Formula, Symmetry, System, Theory, "Static permittivity, as AMSET was given it", Polar phonon's effective energy [meV]
CdSbP, C2, -, phonons at Γ and the response to a field (r²SCAN+rVV10), 21.4, 14
Ga2SiSe, I-42d, -, phonons at Γ and the response to a field (r²SCAN), 14.3, 27
chalcopyrite CuAlSe2, I-42d, -, phonons at Γ and the response to a field (r²SCAN), 8.9, 40
lanthanum tungsten nitride, R3c, -, phonons at Γ and the response to a field (r²SCAN), 73.5, 68
AlCdCuS3, Cm, -, phonons at Γ and the response to a field (r²SCAN), 8.9, 36
Be2SnGeSb4, I-4, -, phonons at Γ and the response to a field (r²SCAN), 15.2, 17
Zn2HgSe3, Cc, -, phonons at Γ and the response to a field (r²SCAN+rVV10), 12.9, 19
Sr2SbBr, R-3m, "temperature: 900, bands: hse06, carriers: holes, doping: 19", phonons at Γ and the response to a field (r²SCAN+rVV10), 12.4, 17